Simulation summary

[ωB97M-V//ωB97X-D3(BJ)] F loss from BFCl⁺ to give BCl⁺ in the gas phase (remark: not checked against measurements): dissociation energy at 0 K = 7.51 eV
[ωB97M-V//ωB97X-D3(BJ)] gas-phase dissociation CH2SiMe3⁺ (rearranged) → CH3Si(CH)(CH3)2 + H⁺, parent molecule: trimethylsilylmethyl radical (remark: not checked against measurements): dissociation energy at 0 K = 11.46 eV
[ωB97M-V//ωB97X-D3(BJ)] the gas-phase dissociation Ge(NMe2)4⁺ → Ge(NMe2)3 + NMe2⁺ (remark: not checked against measurements; a ground state's spin is unsure; the ion is taken intact, though it has a lower isomer): dissociation energy at 0 K = 4.74 eV
[ωB97M-V//ωB97X-D3(BJ)] GeH2(C2H4)⁺ → H⁺ + GeH(C2H4) in the gas phase (remark: not checked against measurements): dissociation energy at 0 K = 8.48 eV
[ωB97M-V//ωB97X-D3(BJ)] gas-phase dissociation ZnH(NEtMe)⁻ → Zn(NEtMe)⁻ + H (remark: not checked against measurements; the ion is at best metastable): dissociation energy at 0 K = 1.84 eV
[ωB97M-V//ωB97X-D3(BJ)] gas-phase reaction CuCl(C2H4)⁻ → Cu(C2H4) + Cl⁻ (remark: not checked against measurements): dissociation energy at 0 K = 2.05 eV
[ωB97M-V//ωB97X-D3(BJ)] removal of one neutral bromine atom from gaseous RuOBr2⁻ to leave RuOBr⁻ (remark: not checked against measurements): dissociation energy at 0 K = 3.47 eV
[ωB97M-V//ωB97X-D3(BJ)] gas-phase dissociation Mg(EtCp)2⁻ → Mg(EtCp) + EtCp⁻ (remark: not checked against measurements; the ion is at best metastable): dissociation energy at 0 K = 1.45 eV
[ωB97M-V//ωB97X-D3(BJ)] the gas-phase dissociation HfCl2(OtBu)⁻ → HfCl2 + OtBu⁻ (remark: not checked against measurements): dissociation energy at 0 K = 4.41 eV
[ωB97M-V//ωB97X-D3(BJ)] CH2FCHF2⁺ → F⁺ + CH2FCHF in the gas phase, parent molecule: 1,1,2-trifluoroethane (remark: not checked against measurements): dissociation energy at 0 K = 11.13 eV
[ωB97M-V//ωB97X-D3(BJ)] gas-phase dissociation TiMeF2⁺ → TiMeF⁺ + F (remark: not checked against measurements): dissociation energy at 0 K = 5.16 eV
[ωB97M-V//ωB97X-D3(BJ)] removal of one neutral NH2 fragment from the free Hf(NH2)3⁻ ion to leave Hf(NH2)2⁻ (remark: not checked against measurements): dissociation energy at 0 K = 4.41 eV
[ωB97M-V//ωB97X-D3(BJ)] O loss from OsOCl3⁺ to give OsCl3⁺ in the gas phase (remark: not checked against measurements): dissociation energy at 0 K = 4.41 eV
[ωB97M-V//ωB97X-D3(BJ)] the gas-phase dissociation SiH3Et⁺ → SiH3⁺ + C2H5 (remark: not checked against measurements): dissociation energy at 0 K = 1.87 eV
[ωB97M-V//ωB97X-D3(BJ)] gas-phase dissociation O2⁺ → O⁺ + O, parent molecule: oxygen (remark: not checked against measurements; unsure, as CCSD(T) disagrees): dissociation energy at 0 K = 6.76 eV
[ωB97M-V//ωB97X-D3(BJ)] SiOBr2⁺ → Br⁺ + SiOBr in the gas phase (remark: not checked against measurements): dissociation energy at 0 K = 4.87 eV
[ωB97M-V//ωB97X-D3(BJ)] the gas-phase dissociation TiCl(OH)2⁺ → TiCl(OH) + OH⁺ (remark: not checked against measurements): dissociation energy at 0 K = 9.87 eV
[ωB97M-V//ωB97X-D3(BJ)] AlHF2⁺ → H⁺ + AlF2 in the gas phase (remark: not checked against measurements): dissociation energy at 0 K = 5.20 eV
[ωB97M-V//ωB97X-D3(BJ)] gas-phase dissociation Sn(hmds)2⁺ → Sn(hmds)⁺ + hmds, hmds: bis(trimethylsilyl)amido (remark: not checked against measurements): dissociation energy at 0 K = 1.80 eV
[ωB97M-V//ωB97X-D3(BJ)] gas-phase dissociation TaCl5(AsH3)⁺ (in loosely held pieces) → TaCl4(AsH3)⁺ + Cl (remark: not checked against measurements; DFT may falsely share the charge between the ion's pieces): dissociation energy at 0 K = 1.24 eV
[ωB97M-V//ωB97X-D3(BJ)] removal of one neutral NH2 fragment from the free MoF5(NH2)⁻ ion to leave MoF5⁻ (remark: not checked against measurements): dissociation energy at 0 K = 2.39 eV
[ωB97M-V//ωB97X-D3(BJ)] the gas-phase dissociation Zn(allyl)Me⁺ → Zn(allyl)⁺ + CH3 (remark: not checked against measurements): dissociation energy at 0 K = 2.24 eV
[ωB97M-V//ωB97X-D3(BJ)] gas-phase dissociation Sn(allyl)Cl3⁺ (rearranged) → Sn(allyl)Cl2⁺ (rearranged) + Cl (remark: not checked against measurements): dissociation energy at 0 K = 1.74 eV
[ωB97M-V//ωB97X-D3(BJ)] the gas-phase dissociation Te(SiH3)Cl⁺ → Te(SiH3)⁺ + Cl (remark: not checked against measurements): dissociation energy at 0 K = 2.58 eV
[ωB97M-V//ωB97X-D3(BJ)] gas-phase dissociation SnCl2(OEt)⁻ → SnCl(OEt)⁻ + Cl (remark: not checked against measurements): dissociation energy at 0 K = 4.56 eV
[ωB97M-V//ωB97X-D3(BJ)] gas-phase dissociation AlMe(OH)2⁻ → Al(OH)2 + CH3⁻ (remark: not checked against measurements; the ion is at best metastable): dissociation energy at 0 K = 3.46 eV
[ωB97M-V//ωB97X-D3(BJ)] gas-phase dissociation SnCl3(OPh)⁻ → SnCl2(OPh)⁻ + Cl (remark: not checked against measurements): dissociation energy at 0 K = 1.89 eV
[ωB97M-V//ωB97X-D3(BJ)] gas-phase dissociation InCpCl2⁻ (rearranged) → InCpCl + Cl⁻ (remark: not checked against measurements): dissociation energy at 0 K = 2.08 eV
[ωB97M-V//ωB97X-D3(BJ)] gas-phase dissociation Hacac⁺ → CH3C(CH)OH + CH3CO⁺, parent molecule: acetylacetone (enol) (remark: not checked against measurements): dissociation energy at 0 K = 2.97 eV
[ωB97M-V//ωB97X-D3(BJ)] the gas-phase dissociation TiCp2Cl2⁻ → TiCp2Cl + Cl⁻ (remark: not checked against measurements): dissociation energy at 0 K = 1.47 eV
[ωB97M-V//ωB97X-D3(BJ)] gas-phase dissociation NEtMe2⁺ → NMe2⁺ + C2H5, parent molecule: ethyldimethylamine (remark: not checked against measurements; a ground state's spin is unsure; the ion is taken intact, though it has a lower isomer): dissociation energy at 0 K = 4.47 eV
[ωB97M-V//ωB97X-D3(BJ)] the gas-phase dissociation CoCl2(NHMe2)⁺ → CoCl(NHMe2) + Cl⁺ (remark: not checked against measurements): dissociation energy at 0 K = 7.61 eV